DFT results

At the HSE06 level, SrAs3 (strontium triarsenide) (C2/m) (structure relaxed with r2SCAN, axes chosen so that a > b > c) (remark: without dispersion, so weakly bound layers or chains may lie too far apart; its Fermi surface is small, so slight doping could change this greatly; this method found a gap on its coarse mesh, which may be false) shows a ρλ (constant λ, from direction-averaged σ) of 2160 ×10⁻¹⁶ Ω m².
According to r2SCAN, HfCuSi (Pnma) (r2SCAN-optimized geometry with lattice parameters b < a < c) has an a-axis ρ₀λ figure of merit in the constant-mean-free-path approximation of 13.7 ×10⁻¹⁶ Ω m², a b-axis ρ₀λ figure of merit in the constant-mean-free-path approximation of 21.5 ×10⁻¹⁶ Ω m², a ρ₀λ product along c (constant mean free path approximation) of 23.2 ×10⁻¹⁶ Ω m² and a ρλ (constant λ, from direction-averaged σ) of 18.4 ×10⁻¹⁶ Ω m².
At the PBEsol level, D0a TiCu3 (r²SCAN geometry, a < c < b setting) shows an a-axis ρ₀λ figure of merit in the constant-mean-free-path approximation of 15.1 ×10⁻¹⁶ Ω m², a b-axis ρ₀λ figure of merit in the constant-mean-free-path approximation of 7.43 ×10⁻¹⁶ Ω m², a ρ₀λ product along c (constant mean free path approximation) of 16.9 ×10⁻¹⁶ Ω m² and a ρλ (constant λ, from direction-averaged σ) of 11.5 ×10⁻¹⁶ Ω m².
According to r²SCAN + SOC, Nb3Ni2Si (Fd-3m) (geometry optimized at the r²SCAN level) has a ρ₀ × λ, isotropic constant electron mean free path of 29.1 ×10⁻¹⁶ Ω m².
According to HSE06, Li2PdIn (F-43m) (remark: not checked against measurements) has a ρ₀ × λ, isotropic constant electron mean free path of 8.94 ×10⁻¹⁶ Ω m².
According to r2SCAN, ZrIrSn (P-62c) (geometry optimized at the r²SCAN level) has an a-axis ρ₀λ figure of merit in the constant-mean-free-path approximation of 80.3 ×10⁻¹⁶ Ω m², a ρ₀λ product along c (constant mean free path approximation) of 18.3 ×10⁻¹⁶ Ω m² and a ρλ (constant λ, from direction-averaged σ) of 37.7 ×10⁻¹⁶ Ω m².
At the PBEsol level, MoBe12 (I4/mmm) (r2SCAN structure) shows an a-axis ρ₀λ figure of merit in the constant-mean-free-path approximation of 25.7 ×10⁻¹⁶ Ω m², a ρ₀λ product along c (constant mean free path approximation) of 14.9 ×10⁻¹⁶ Ω m² and a ρλ (constant λ, from direction-averaged σ) of 20.7 ×10⁻¹⁶ Ω m².
According to r²SCAN + SOC, CaPd5 (P6/mmm) (remark: not checked against measurements) has an a-axis ρ₀λ figure of merit in the constant-mean-free-path approximation of 12.6 ×10⁻¹⁶ Ω m², a ρ₀λ product along c (constant mean free path approximation) of 6.82 ×10⁻¹⁶ Ω m² and a product of bulk resistivity and electron mean free path, averaged over current directions, with constant mean free path of 9.82 ×10⁻¹⁶ Ω m².
According to r²SCAN + SOC, Nb3Ru5B2 (P4/mbm) (geometry optimized at the r²SCAN level) has an a-axis ρ₀λ figure of merit in the constant-mean-free-path approximation of 89.4 ×10⁻¹⁶ Ω m², a ρ₀λ product along c (constant mean free path approximation) of 13.9 ×10⁻¹⁶ Ω m² and a ρλ (constant λ, from direction-averaged σ) of 31.9 ×10⁻¹⁶ Ω m².
At the LAK level, LiLaGe2 (Pnma) (r2SCAN-optimized geometry with lattice parameters b < a < c) shows an a-axis ρ₀λ figure of merit in the constant-mean-free-path approximation of 59.0 ×10⁻¹⁶ Ω m², a b-axis ρ₀λ figure of merit in the constant-mean-free-path approximation of 31.4 ×10⁻¹⁶ Ω m², a ρ₀λ product along c (constant mean free path approximation) of 73.3 ×10⁻¹⁶ Ω m² and a ρλ (constant λ, from direction-averaged σ) of 48.1 ×10⁻¹⁶ Ω m².
At the r2SCAN level, Ca3Pb (Pm-3m) (geometry optimized at the r²SCAN level) (remark: its Fermi surface is small, so slight doping could change this greatly; it has a gap, or nearly one, in some functional, so may be no metal; the lattice has imaginary phonons at 295 K in one or more functionals) shows a ρ₀ × λ, isotropic constant electron mean free path of 559 ×10⁻¹⁶ Ω m².
According to PBEsol, Nb7As4 (C2/m) (relaxed using the r2SCAN functional, b the shortest axis and a the longest) has a ρλ (constant λ, from direction-averaged σ) of 22.3 ×10⁻¹⁶ Ω m².
At the r²SCAN + SOC level, NbSe3 (P21/m) (r2SCAN structure, axes b < a < c) (remark: without dispersion, so weakly bound layers or chains may lie too far apart) shows a ρλ (constant λ, from direction-averaged σ) of 69.5 ×10⁻¹⁶ Ω m².
According to HSE06, Ti2Sn3 (Cmce) (r²SCAN geometry, a < c < b setting) has an a-axis ρ₀λ figure of merit in the constant-mean-free-path approximation of 36.9 ×10⁻¹⁶ Ω m², a b-axis ρ₀λ figure of merit in the constant-mean-free-path approximation of 59.5 ×10⁻¹⁶ Ω m², a ρ₀λ product along c (constant mean free path approximation) of 25.3 ×10⁻¹⁶ Ω m² and a ρλ (constant λ, from direction-averaged σ) of 36.0 ×10⁻¹⁶ Ω m².
At the PBEsol level, SrCu2Ga (R-3m) (geometry optimized at the r²SCAN level) shows an a-axis ρ₀λ figure of merit in the constant-mean-free-path approximation of 9.19 ×10⁻¹⁶ Ω m², a ρ₀λ product along c (constant mean free path approximation) of 34.4 ×10⁻¹⁶ Ω m² and a ρλ (constant λ, from direction-averaged σ) of 12.2 ×10⁻¹⁶ Ω m².
According to HSE06, Cu7Cd4As (Pnnm) (at the r2SCAN equilibrium geometry, lattice constants ordered c < a < b) has an a-axis ρ₀λ figure of merit in the constant-mean-free-path approximation of 20.5 ×10⁻¹⁶ Ω m², a b-axis ρ₀λ figure of merit in the constant-mean-free-path approximation of 17.3 ×10⁻¹⁶ Ω m², a ρ₀λ product along c (constant mean free path approximation) of 17.8 ×10⁻¹⁶ Ω m² and a ρλ (constant λ, from direction-averaged σ) of 18.4 ×10⁻¹⁶ Ω m².
According to LAK, cubic Laves phase LaRh2 (geometry optimized at the r²SCAN level) has a ρ₀ × λ, isotropic constant electron mean free path of 17.6 ×10⁻¹⁶ Ω m².
According to r2SCAN, Cs5Hg19 (I4/m) (geometry optimized at the r²SCAN level) has an a-axis ρ₀λ figure of merit in the constant-mean-free-path approximation of 38.0 ×10⁻¹⁶ Ω m², a ρ₀λ product along c (constant mean free path approximation) of 72.1 ×10⁻¹⁶ Ω m² and a ρλ (constant λ, from direction-averaged σ) of 45.1 ×10⁻¹⁶ Ω m².
According to HSE06, Ni2NbSn (Fm-3m) (r2SCAN structure) (remark: the lattice has imaginary phonons at 295 K in one or more functionals) has a ρ₀ × λ, isotropic constant electron mean free path of 12.3 ×10⁻¹⁶ Ω m².
According to r2SCAN, MgHg2 (I4/mmm) (r2SCAN structure) has an a-axis ρ₀λ figure of merit in the constant-mean-free-path approximation of 11.6 ×10⁻¹⁶ Ω m², a ρ₀λ product along c (constant mean free path approximation) of 17.5 ×10⁻¹⁶ Ω m² and a ρλ (constant λ, from direction-averaged σ) of 13.1 ×10⁻¹⁶ Ω m².
According to LAK, YCu2Si2 (I4/mmm) (remark: not checked against measurements) has an a-axis ρ₀λ figure of merit in the constant-mean-free-path approximation of 17.4 ×10⁻¹⁶ Ω m², a ρ₀λ product along c (constant mean free path approximation) of 14.9 ×10⁻¹⁶ Ω m² and a product of bulk resistivity and electron mean free path, averaged over current directions, with constant mean free path of 16.5 ×10⁻¹⁶ Ω m².
According to PBEsol, cubic YSn3 (remark: not checked against measurements; the phonons aren't converged) has a ρ₀ × λ, isotropic constant electron mean free path of 9.06 ×10⁻¹⁶ Ω m².
At the PBEsol level, TaRhSi (Pnma) (r2SCAN-optimized geometry with lattice parameters b < a < c) shows an a-axis ρ₀λ figure of merit in the constant-mean-free-path approximation of 59.3 ×10⁻¹⁶ Ω m², a b-axis ρ₀λ figure of merit in the constant-mean-free-path approximation of 39.4 ×10⁻¹⁶ Ω m², a ρ₀λ product along c (constant mean free path approximation) of 54.6 ×10⁻¹⁶ Ω m² and a ρλ (constant λ, from direction-averaged σ) of 49.6 ×10⁻¹⁶ Ω m².
According to HSE06, NbIr (P4/mmm) (remark: not checked against measurements; the lattice has imaginary phonons at 295 K in one or more functionals) has an a-axis ρ₀λ figure of merit in the constant-mean-free-path approximation of 5.86 ×10⁻¹⁶ Ω m², a ρ₀λ product along c (constant mean free path approximation) of 6.34 ×10⁻¹⁶ Ω m² and a product of bulk resistivity and electron mean free path, averaged over current directions, with constant mean free path of 6.01 ×10⁻¹⁶ Ω m².